{"formula": "pentatitanium trisilicide (Ti5Si3)", "sg": "No. 193", "case": "diffusion of interstitial copper", "xc": "r²SCAN", "m_Cu, lowest-energy state [μ_B]": 0.0, "relaxation volume in the lowest-energy state [Å3]": 12.2, "minimum Cu-Ti distance in the ground state [Å]": 2.38, "minimum Cu-Si distance in the ground state [Å]": 2.98}
{"formula": "Ti2N", "sg": "P42/mnm", "case": "Cu migration by the interstitial mechanism", "xc": "r²SCAN", "magnetic moment of Cu at the transition state [μ_B]": 0.0, "relaxation volume at the saddle point [Å3]": 10.6, "minimum Cu-Ti distance at the transition state [Å]": 2.19, "minimum Cu-N distance at the transition state [Å]": 2.49}